## Ru1 Si1 (Pm3̄m), He bound to the Ru vacancy, He with 8 Si and 6 Ru neighbors, including vacancy formation, chemical potentials from gaseous He and pure Ru
r²SCAN+rVV10 on rescaled r²SCAN geometries results
remark: not checked against measurements
solution energy E_sol excluding zero-point energy: 3.80 eV
solution energy including r2SCAN zero-point energy: 3.92 eV

## B2 Ta1 (P6/mmm), point defect Ru(B)
RPBE on r²SCAN geometries results
remark: not checked against measurements
defect formation energy of dissolved Ru, chemical potentials fixed by bulk Ru and bulk B: 2.03 eV